[r²SCAN] Ga vacancy near the Al2O3/Ga-terminated GaAs(001) interface, 0.1 Å into the GaAs from interface 1, the upper cation-terminated (001) face of GaAs against Al2O3, at a site bonded to 2 As + 3 O (remark: one site in one model; a metastable level in HSE06; includes a wider rearrangement of the stack; not converged with the cell's size; the same calculation in HSE06 missed its lab check): trap energy E_T − E_V for the -1/-2 transition, with respect to the GaAs valence band = 0.58 eV, trap energy E_T − E_V for the -2/-3 transition, with respect to the GaAs valence band = 0.38 eV
[r²SCAN] a P vacancy near the interface of pseudomorphic In0.5Ga0.5P on GaAs(001), 0.7 Å into the In0.5Ga0.5P from interface 1, at a site bonded to 3 Ga + 1 In (remark: one site in one model; not converged with the cell's size; the same calculation in HSE06 missed its lab check): trap energy E_T − E_V for the 0/-1 transition, with respect to the GaAs valence band = 0.47 eV
[HSE] H_i near the HfO2/GaAs(001) interface with Ga termination, 5.4 Å into the GaAs from interface 2, the lower cation-terminated (001) face of GaAs against HfO2, bonded to 1 As + 1 Ga at charge +1, bonded to 1 Ga at charge -1 (remark: one site in one model; a metastable level; its depth differs with its charge; this method missed its lab check): trap energy E_T − E_V for the 0/-1 transition, with respect to the GaAs valence band = 0.46 eV, CTL (0/-1) depth below the GaAs CBM = 0.79 eV, 0/-1 CTL referenced to the VBM of amorphous HfO2 = 2.68 eV, depth of the (0/-1) defect level below the conduction band edge of amorphous HfO2 = 2.88 eV
[TASK] interstitial H in the near-interface region of a pseudomorphic Al0.25Ga0.75As/GaAs(001) heterostructure, 2.8 Å into the Al0.25Ga0.75As from interface 1, bonded to 1 As + 1 Ga at charge +1, bonded to 1 Al at charge -1 (remark: one site in one model; a metastable level in HSE06; its depth differs with its charge; the same calculation in HSE06 missed its lab check): trap energy E_T − E_V for the +1/0 transition, with respect to the GaAs valence band = 1.19 eV